According to HSE06-D3(BJ)//r²SCAN+rVV10, the reaction Si-H* + SiMe3(NMe2) → Si-NMe2* + SiHMe3 (SiMe3(NMe2) = (dimethylamino)trimethylsilane) on α-cristobalite SiO<sub>2</sub>(101) slab with 4.9 Si-H terminations per nm² of surface (1.63 nm² supercell) (remark: r2SCAN+rVV10 missed its lab check on barriers) has an activation energy E<sub>a</sub> referenced to the adsorbed state of 1.44 eV and a transition-state energy referenced to the reactants at infinite separation of 0.91 eV.

According to r²SCAN+rVV10, the reaction P(SiH3)3(g) → P(SiH3)2* + SiH3* (dissociative adsorption; the two halves go to the two atoms of one dimer) at whichever two nearby dimer atoms give the lowest path (bare Si and bare Si) on clean Si(001)-(2×1) (2.36 nm² surface cell) (remark: this method missed its lab check on barriers; a lower path may exist) has an E<sub>a</sub> (relative to the adsorbed state) of 0.41 eV, an apparent barrier referenced to separated reactants of -1.31 eV and a reverse barrier height E<sub>b</sub>,rev of 1.33 eV.